Simulation summary

According to r2SCAN+U, MnSb₄O₁₂ [P2, #3] has a shear modulus of 53 GPa and an elastic modulus of 135 GPa.

According to r²SCAN, LiNi2Si [Fm-3m] has a shear modulus of 70 GPa and an elastic modulus of 183 GPa.

According to r2SCAN+rVV10, LiSrN [P42/mmc] has a shear modulus of 29 GPa and an elastic modulus of 76 GPa.

According to r²SCAN, barium titanium oxide (Ba₃TiO₅) [I4/mcm, #140] has a shear modulus of 38 GPa and an elastic modulus of 98 GPa.

At the r²SCAN level, MnScO3 [P21/c] shows a shear modulus of 72 GPa and an elastic modulus of 185 GPa.

According to r²SCAN, Li₂SrGeS₄ [I4̄2m, #121] has a shear modulus of 26 GPa and an elastic modulus of 64 GPa.

According to r²SCAN, La₅AlSi₂O₁₃ [Pm, #6] has a shear modulus of 56 GPa and an elastic modulus of 146 GPa.

According to r2SCAN+rVV10, Ag₂CdZn₃Ga₂S₈ [P1, #1] has a shear modulus of 25 GPa and an elastic modulus of 66 GPa.

At the r²SCAN level, barium zinc oxide (Ba₂ZnO₃) [C2/c, #15] shows a shear modulus of 37 GPa and an elastic modulus of 96 GPa.

At the r²SCAN level, the Co-In compound CoIn₃ [P4₂/mnm, #136] shows a shear modulus of 48 GPa and an elastic modulus of 121 GPa.

According to r2SCAN+rVV10, Bi(N₃)₃ [P1̄, #2] has a shear modulus of 15 GPa and an elastic modulus of 37 GPa.

At the r²SCAN level, Hf3GeO8 [P-43m] shows a shear modulus of 99 GPa and an elastic modulus of 263 GPa.

According to r²SCAN, the Ca-Sc-Bi compound CaScBi [P4/nmm, #129] has a shear modulus of 30 GPa and an elastic modulus of 74 GPa.

According to r2SCAN+rVV10, indium selenide (InSe₂) [P2₁/c, #14] has a shear modulus of 16 GPa and an elastic modulus of 41 GPa.

According to r²SCAN, the Pr-Pd-Pt-Al compound Pr₃PdPt₂Al₃ [P6̄2m, #189] has a shear modulus of 36 GPa and an elastic modulus of 96 GPa.

At the r²SCAN level, Sr2PdO3 [Immm] shows a shear modulus of 63 GPa and an elastic modulus of 159 GPa.

At the r²SCAN level, Sc5Zr3N8 [R-3m] shows a shear modulus of 175 GPa and an elastic modulus of 420 GPa.

According to r²SCAN, the Ba-Mg-Ag compound BaMg₂Ag₃ [Cmcm, #63] has a shear modulus of 14 GPa and an elastic modulus of 39 GPa.

At the r²SCAN level, zirconium zinc nitride (Zr₃ZnN) [Cmcm, #63] shows a shear modulus of 84 GPa and an elastic modulus of 210 GPa.

At the r²SCAN level, the Sr-Ca-Zn compound SrCaZn [Pnma, #62] shows a shear modulus of 9 GPa and an elastic modulus of 23 GPa.

At the r2SCAN+U level, lithium nickel titanium oxide (LiNiTiO₄) [Imma, #74] shows a shear modulus of 68 GPa and an elastic modulus of 174 GPa.

At the r²SCAN level, tin oxide (Sn₃O₄) [P2₁/c, #14] shows a shear modulus of 28 GPa and an elastic modulus of 65 GPa.

According to r²SCAN, Ag2GaAlTe4 [I-4] has a shear modulus of 18 GPa and an elastic modulus of 47 GPa.

At the r²SCAN level, orthorhombic BeSiN₂ shows a shear modulus of 188 GPa and an elastic modulus of 446 GPa.